DFT-r2SCAN predicts that Na3PaZr2Se6 [P-1] has a dNN(Zr–Se) of 2.72 angstrom, a dNN(Pa–Se) of 2.86 angstrom and a dNN(Na–Se) of 2.92 angstrom.
DFT-r2SCAN predicts that RbLiSO3·2H2O [Cm] has a dNN(H–O) of 0.98 angstrom, a dNN(S–O) of 1.53 angstrom, a dNN(Li–O) of 1.90 angstrom and a dNN(Rb–O) of 3.03 angstrom.
DFT-r2SCAN gives Mo4Ni2C [Fd-3m] a dNN(Mo–C) of 2.12 angstrom and a dNN(Mo–Ni) of 2.43 angstrom.
DFT-r2SCAN predicts that NaLaRu2O8 [P1] has a dNN(Ru–O) of 1.75 angstrom, a dNN(La–O) of 2.40 angstrom and a dNN(Na–O) of 2.44 angstrom.
DFT-r2SCAN gives YNb3Fe8 [P3m1] a dNN(Fe–Fe) of 2.45 angstrom, a dNN(Nb–Fe) of 2.77 angstrom and a dNN(Y–Fe) of 2.91 angstrom.
r2SCAN+U gives PbMgCoF6 [P-31c] a dNN(Mg–F) of 1.99 angstrom, a dNN(Co–F) of 2.04 angstrom and a dNN(Pb–F) of 2.47 angstrom.
DFT-r2SCAN predicts that Au3GaAl2 [P2_1/m] has a dNN(Au–Al) of 2.57 angstrom and a dNN(Au–Ga) of 2.62 angstrom.
DFT-r2SCAN gives NiPt4Ag [P4/mmm] a dNN(Ni–Pt) of 2.60 angstrom, a dNN(Ag–Ag) of 2.75 angstrom and a dNN(Pt–Pt) of 2.75 angstrom.
DFT-r2SCAN predicts that Sc5Co2Ni [I4/mcm] has a dNN(Co–Co) of 2.16 angstrom, a dNN(Sc–Co) of 2.64 angstrom and a dNN(Sc–Ni) of 2.80 angstrom.
DFT-r2SCAN predicts that Mg3ZrIr4 [P4/mmm] has a dNN(Mg–Ir) of 2.70 angstrom and a dNN(Zr–Ir) of 2.74 angstrom.
DFT-r2SCAN predicts that YTi2Ir3 [P4/mmm] has a dNN(Ti–Ir) of 2.59 angstrom and a dNN(Y–Y) of 3.06 angstrom.
DFT-r2SCAN gives alpha-Na3PO4 [P-421c] a dNN(P–O) of 1.54 angstrom and a dNN(Na–O) of 2.21 angstrom.